Calculated properties

- ordered In0.375Ga0.625N (Cm, No. 8), neutral missing N atom (V_N) (site 4 of 6), 32-atom supercell, referenced to the pure elements: WC (remark: doubtful: it includes the strain energy of another functional's geometry) defect formation enthalpy ΔHf 2.56 eV
- InAl3PSb3 (Pmm2, No. 25), neutral missing Sb atom (V_Sb) (site 2 of 3), 32-atom supercell, referenced to the pure elements: PBEsol+D3 (remark: doubtful: it includes the strain energy of another functional's geometry) defect formation enthalpy ΔHf 2.37 eV
- ordered HfSe1.5Te0.5 (P2/m, No. 10), neutral interstitial Li atom (Li_i), 24-atom supercell, referenced to the pure elements: rVV10 defect formation enthalpy ΔHf -1.40 eV
- Ba3Fe3Si2TaO14 (P321, No. 150), neutral missing O atom (V_O) (site 1 of 3), 46-atom supercell, referenced to the pure elements: PBEsol (remark: not the ground state) defect formation enthalpy ΔHf 5.36 eV
- Ge4Si3 (I-4m2, No. 119), neutral missing Ge atom (V_Ge) (site 5 of 5), supercell size: 70 atoms, chemical potential limit: Si-rich: AM05 (remark: doubtful: it includes the strain energy of another functional's geometry) defect formation enthalpy ΔHf 2.33 eV
- PbMn2I6 (C2/m), neutral I vacancy (next to 1 Mn and 2 Pb), 36-atom cell, from the pure elements: r2SCAN+rVV10 defect formation enthalpy ΔHf 2.75 eV
- breathing pyrochlore CuGaCr4S8, neutral Cu antisite on the S site (Cu_S) (next to 3 Cr and 1 Cu), 28-atom supercell, referenced to the pure elements: r²SCAN (remark: not the ground state) defect formation enthalpy ΔHf 3.93 eV
- Pt-Pd-Au compound Pt3Pd4Au (C2/m, No. 12), neutral missing Pd atom (V_Pd) (next to 3 Au, 4 Pd and 5 Pt), 32-atom supercell, referenced to the pure elements: r²SCAN defect formation enthalpy ΔHf 0.99 eV
- Ca-Au-Ga compound Ca2AuGa (P4/mmm, No. 123), neutral missing Ca atom (V_Ca), 32-atom supercell, referenced to the pure elements: SCAN+rVV10 (remark: doubtful: it includes the strain energy of another functional's geometry) defect formation enthalpy ΔHf 1.70 eV
- Cd5ZnSe5Te (P3), neutral Te-on-Cd antisite (site 2 of 3), 36-atom cell, from the pure elements: PBEsol defect formation enthalpy ΔHf 2.71 eV
- Ga4B3As7 (Cm, No. 8), neutral missing As atom (V_As) (site 6 of 7), 42-atom supercell, referenced to the pure elements: OFR2 (remark: doubtful: it includes the strain energy of another functional's geometry) defect formation enthalpy ΔHf 2.26 eV
- yttrium hafnium nitride (Y5HfN6) (C2/m, No. 12), neutral missing Y atom (V_Y) (site 2 of 3), 36-atom supercell, referenced to the pure elements: r2SCAN+D3(BJ)-ATM defect formation enthalpy ΔHf 5.08 eV
- ZrSnSe2S2 (P-4, No. 81), neutral missing Sn atom (V_Sn) (next to 4 S), 24-atom supercell, referenced to the pure elements: PBEsol defect formation enthalpy ΔHf 2.09 eV
- Zr-V-Ni compound ZrVNi (Amm2, No. 38), neutral vanadium antisite on the Ni site (next to 2 Ni, 4 V and 6 Zr), 36-atom supercell, referenced to the pure elements: r²SCAN defect formation enthalpy ΔHf 0.71 eV
- Al7P4As3 (Cm), neutral Al vacancy (site 1 of 7), 42-atom cell, from the pure elements: r²SCAN defect formation enthalpy ΔHf 5.05 eV
- CdZn2O3 (Cc), neutral H interstitial, 36-atom cell, from the pure elements: PBEsol defect formation enthalpy ΔHf 0.10 eV